Simulation summary

| Compound | System | Functional | Remark | Result |
|---|---|---|---|---|
| dimer-reconstructed Si(100)-(2×1) surface with each dimer atom capped by one H | etch step (*Si)SiF3 + HF(g) + H2O(g) → *SiH + H2O(g) + SiF4(g) (HF breaking the last Si-Si back bond, with H2O as the proton's relay; once the site has reacted with 2 HF), in-plane supercell area: 1.18 nm2 | ωB97M-V//r2SCAN+rVV10 | not checked against measurements | co-adsorption energy of both molecules before reaction (negative if bound) -0.80 eV; reaction energy (from the separated reactants to the separated products) -1.46 eV; reaction energy (from the separated reactants to the adsorbed products, before desorption) -2.01 eV; desorption energy of both gaseous products 0.55 eV |
| bixbyite In2O3(111) after fluorination to 3.4 bridging F atoms per nm² | etch step *InF2 + *O + HF(g) + HF(g) → *InF2-F + *O-H + HF(g) (HF splitting its H-F bond over InF2 and O, with a second HF as the proton's relay), lateral cell size: 1.78 nm² | r2SCAN+rVV10 | not checked against measurements | co-adsorption energy of both molecules before reaction (negative if bound) -1.80 eV; reaction energy (from the separated reactants to the separated products) -1.12 eV; reaction energy (from the separated reactants to the adsorbed products, before desorption) -1.84 eV; desorption energy of the gaseous product 0.72 eV |
| β-Si3N4(0001) with 6.0 × 10¹⁴ OH/cm² and 6.0 × 10¹⁴ NH/cm² | etch step (*N)2(*NH)Si(OH) + HF(g) + HF(g) → (*N)2SiF(OH)···*NH2 + HF(g) (HF adding across the Si-N back bond (to *NH), with a second HF as the proton's relay), lateral cell size: 1.50 nm² | r2SCAN+rVV10 | not checked against measurements; the surface is metastable, as it has a lower form | co-adsorption energy of both molecules before reaction (negative if bound) -1.28 eV; reaction energy (from the separated reactants to the separated products) 0.35 eV; reaction energy (from the separated reactants to the separated products, at the best site found) 0.27 eV; reaction energy (from the separated reactants to the adsorbed products, before desorption) -0.36 eV; desorption energy of the gaseous product 0.71 eV |
| OH-terminated a-SiO2, 4.1 OH/nm² | etch step (*O)2SiF2 + HF(g) + HF(g) → (*O)SiF3 + *OH + HF(g) (HF breaking the Si-O back bond, with a second HF as the proton's relay; once the site has reacted with 1 HF), bonded neighbors of one Si in the initial state: F (1.57 Å), F (1.58 Å), O (1.59 Å), O (1.61 Å), lateral cell area 1.45 nm² | rev-vdW-DF2//r2SCAN+rVV10 | not checked against measurements; one patch of a glass that a learned potential made; one site of one small amorphous model; the surface is metastable, as it has a lower form | co-adsorption energy of both molecules before reaction (negative if bound) -1.21 eV; reaction energy (from the separated reactants to the separated products) -0.62 eV; reaction energy (from the separated reactants to the adsorbed products, before desorption) -1.14 eV; desorption energy of the gaseous product 0.52 eV |
| Si0.5Ge0.5(100), with OH on each dimer's Si and H on its Ge, on alternate sides of the row | etch step (*Ge)(*GeH)(*Si)Si(OH) + HF(g) + H2O(g) → (*Ge)(*GeH)(*Si)SiF + H2O(g) + H2O(g) (HF replacing OH, with H2O as the proton's relay), at the Si that starts bonded to O at 1.66, Si at 2.36, Ge at 2.40 and Ge at 2.47 Å, whose 1.66 Å bond breaks, 1.22 nm² cell | RPBE//r2SCAN+rVV10 | not checked against measurements; one random arrangement of the alloy | co-adsorption energy of both molecules before reaction (negative if bound) -0.62 eV; reaction energy (from the separated reactants to the separated products) -0.45 eV; reaction energy (from the separated reactants to the adsorbed products, before desorption) -0.43 eV; desorption energy of both gaseous products -0.02 eV |
| 4H-SiC(0001), with one OH on each top Si atom | etch step (*C)3Si(OH) + HF(g) + H2O(g) → (*C)3SiF + H2O(g) + H2O(g) (HF replacing OH, with H2O as the proton's relay), 0.98 nm² cell | r2SCAN+rVV10 | not checked against measurements; on the hexagonally stacked one of this polytype's two terraces | co-adsorption energy of both molecules before reaction (negative if bound) -1.08 eV; reaction energy (from the separated reactants to the separated products) -0.16 eV; reaction energy (from the separated reactants to the adsorbed products, before desorption) -1.27 eV; desorption energy of both gaseous products 1.11 eV |
| amorphous HfO2 with 6.7 OH per nm² | etch step *Hf + *OH + HCl(g) + H2O(g) → *Hf-Cl + H2O(g) + H2O(g) (HCl turning OH into H2O, with H2O as the proton's relay), 1.19 nm² cell | ωB97M-V//r2SCAN+rVV10 | not checked against measurements; one patch of a glass that a learned potential made | co-adsorption energy of both molecules before reaction (negative if bound) -1.00 eV; reaction energy (from the separated reactants to the separated products) -0.59 eV; reaction energy (from the separated reactants to the separated products, at the best site found) -0.71 eV; reaction energy (from the separated reactants to the adsorbed products, before desorption) -1.78 eV; desorption energy of both gaseous products 1.19 eV |
| fluorinated α-Al2O3(0001), with 15.3 bridging F per nm² | etch step *AlF3 + *O + HF(g) + HF(g) → *AlF3-F + *O-H + HF(g) (HF splitting its H-F bond over AlF3 and O, with a second HF as the proton's relay), in-plane supercell area: 1.37 nm2 | ωB97M-V//r2SCAN+rVV10 | not checked against measurements | co-adsorption energy of both molecules before reaction (negative if bound) -0.50 eV |
| H/Ge(110) at a coverage of one H on every top-layer Ge atom | etch step (*Ge)(*GeH)GeF2 + HF(g) + H2O(g) → (*Ge)GeF3 + *GeH2 + H2O(g) (HF breaking the Ge-Ge chain bond, with H2O as the proton's relay; once the site has reacted with 1 HF), lateral cell size: 1.36 nm² | HSE06-D3(BJ)//r2SCAN+rVV10 with a ωB97M-V cluster correction | not checked against measurements | co-adsorption energy of both molecules before reaction (negative if bound) -0.82 eV; reaction energy (from the separated reactants to the separated products) 0.04 eV; reaction energy (from the separated reactants to the adsorbed products, before desorption) -0.21 eV; desorption energy of the gaseous product 0.24 eV |